{"formula": "HfZrO4", "sg": "P21", "case": "B on Zr's site, an ordered alloy", "xc": "DFT-HSE06", "remark": "the host's gap may be too narrow; not checked against measurements", "E(3+/2+) - E_VBM [eV]": 1.11, "E_CBM - E(3+/2+) [eV]": 4.64, "E(2+/−) - E_VBM [eV]": 1.12, "E_CBM - E(2+/−) [eV]": 4.62}
{"formula": "monoclinic HfO₂", "sg": "P2₁/c", "case": "rhodium in an interstitial position, spin magnetic moments of 1 and 0 μB in charge states +4 and +3, respectively", "xc": "DFT-r2SCAN", "remark": "an unsure charge correction; one charge would lose its carrier to a band; the host itself traps this carrier about as well; this method missed its lab check", "E(4+/3+) - E_VBM [eV]": -0.20, "E_CBM - E(4+/3+) [eV]": 4.79}
{"formula": "GaN (gallium nitride)", "case": "complex of a gallium vacancy defect and scandium replacing gallium, spin magnetic moments of 2 and 1 μB in charge states -1 and -2, respectively", "xc": "DFT-HSE06", "E(−/2−) - E_VBM [eV]": 1.80, "E_CBM - E(−/2−) [eV]": 1.41}
{"formula": "YAl₃N₄ (yttrium aluminum nitride)", "sg": "Cm", "case": "ruthenium replacing aluminum, ordered-alloy cell, site 2a, N coordination number 4, mean interatomic distance to these N atoms 1.95 Å", "xc": "DD-RSH-CAM", "remark": "less sure for a partly filled d or f shell", "acceptor ionization energy (0/−) [eV]": 2.85, "E_CBM - E(0/−) [eV]": 1.41, "E(−/2−) - E_VBM [eV]": 3.73, "E_CBM - E(−/2−) [eV]": 0.54}
{"formula": "Re on W's site beside an adatom of H in free-standing monolayer 2H-WSe2", "xc": "r2SCAN+rVV10", "remark": "the same atoms are lower as another defect; such values missed their lab check", "E(2+/+) - E_VBM [eV]": -0.30, "E_CBM - E(2+/+) [eV]": 2.00, "Fermi-level position of the +2/+1 charge-state transition, with the vacuum level as zero [eV]": -5.64, "E(+/0) - E_VBM [eV]": 0.26, "donor ionization energy (+/0) [eV]": 1.44, "Fermi-level position of the +1/0 charge-state transition, with the vacuum level as zero [eV]": -5.08}
{"formula": "cuprite Cu₂O", "case": "nickel replacing copper", "xc": "DFT-HSE06", "remark": "spin-orbit coupling matters here, and is left out; less sure for a partly filled d or f shell; this method missed its lab check", "E(+/0) - E_VBM [eV]": 0.30, "donor ionization energy (+/0) [eV]": 1.73}
{"formula": "4H-SiC", "sg": "P6₃mc", "case": "molybdenum in an interstitial position, spin magnetic moments of 2 and 1 μB in charge states +2 and +1, respectively", "xc": "HISS", "remark": "the spin is unsure; this method missed its lab check", "E(2+/+) - E_VBM [eV]": 1.18, "E_CBM - E(2+/+) [eV]": 2.50}
{"formula": "AlN (aluminum nitride)", "case": "gold in an interstitial position", "xc": "DFT-HSE06", "remark": "a lower state may be missing; spin-orbit coupling matters here, and is left out; less sure for a partly filled d or f shell; the host's gap may be too narrow; this method missed its lab check", "E(+/−) - E_VBM [eV]": 4.26, "E_CBM - E(+/−) [eV]": 1.34}
{"formula": "A-type La₂O₃", "case": "hydrogen replacing oxygen, Wyckoff 1a site, coordinated by 6 La and 6 O, mean neighbour distance 2.94 Å", "xc": "DFT-HSE06", "remark": "r2SCAN misplaces the host's 4f levels; a less sure level; may be too shallow; the host's gap may be too narrow; this method missed its lab check", "E(+/0) - E_VBM [eV]": 4.87, "donor ionization energy (+/0) [eV]": 0.40}
{"formula": "C", "sg": "Fd3̄m", "case": "complex of hydrogen in an interstitial position and the vacancy, most stable configuration of each charge state", "xc": "HSEsol", "E(+/0) - E_VBM [eV]": 0.62, "pressure coefficient of the energy separation from the VBM up to the (+1/0) level [meV/GPa]": 1, "pressure dependence of the (+1/0) level depth below EC, d(EC − ET)/dP [meV/GPa]": 4}
{"formula": "interstitial S atom inside a free-standing 2H-WS₂ monolayer at +2% biaxial strain", "xc": "r2SCAN+rVV10", "remark": "the carrier is lower when delocalised; the same atoms are lower as another defect; one charge is never the lowest in HSE06 (negative U); an unsure charge correction; such values missed their lab check", "E(−/2−) - E_VBM [eV]": 1.96, "E_CBM - E(−/2−) [eV]": -0.49, "Fermi-level position of the -1/-2 charge-state transition, with the vacuum level as zero [eV]": -3.85}
{"formula": "Ti on Mo's site beside O on S's site in free-standing monolayer 2H-MoS2", "xc": "dielectric-dependent range-separated hybrid r2SCAN", "remark": "such values missed their lab check", "E(−/2−) - E_VBM [eV]": 2.27, "E_CBM - E(−/2−) [eV]": 0.48, "Fermi-level position of the -1/-2 charge-state transition, with the vacuum level as zero [eV]": -4.39}